Simulation summary

Crystal & Symmetry & Case & Theory & Remark & Result \\
\hline
3C-SiC & F-43m & Sc on Si's site, in its lowest form at each charge & HSE06 hybrid DFT & the spin is unsure; not checked against measurements & formation energy change ΔE_form at the VBM for defect charge +1 and a -1.5% hydrostatic change in cell volume 201 meV; formation energy change ΔE_form at the VBM for defect charge +1 and a +1.5% hydrostatic change in cell volume -198 meV; formation enthalpy change of the defect in charge state +1 with uniaxial loading along [110] to +1% strain, preferred orientation, Fermi energy at the valence-band edge -65 meV \\
wurtzite ZnO & P63mc & osmium incorporated on the zinc sublattice (Os_Zn), minimum-energy configuration at every charge state & HSE06 hybrid DFT & not checked against measurements & formation energy change ΔE_form at the VBM for defect charge +2 and a -1.5% hydrostatic change in cell volume 154 meV; formation energy change ΔE_form at the VBM for defect charge +2 and a +1.5% hydrostatic change in cell volume -154 meV; ΔE_form (-2% biaxial strain, (001) plane, q = +2, E_F at VBM) 334 meV; ΔE_form (+2% biaxial strain, (001) plane, q = +2, E_F at VBM) -351 meV; formation enthalpy change of the defect in charge state +2 with uniaxial loading along [100] to -1% strain, preferred orientation, Fermi energy at the valence-band edge 81 meV; formation enthalpy change of the defect in charge state +2 with uniaxial loading along [100] to +1% strain, preferred orientation, Fermi energy at the valence-band edge -16 meV \\